1. ordered In0.75Al0.25Sb in Pmm2: rev-vdW-DF2 (remark: doubtful: it includes the strain energy of another functional's geometry) formation energy -0.10 eV/atom
2. Ag2HgGeTe3S in Cm: r2SCAN meta-GGA formation energy -0.16 eV/atom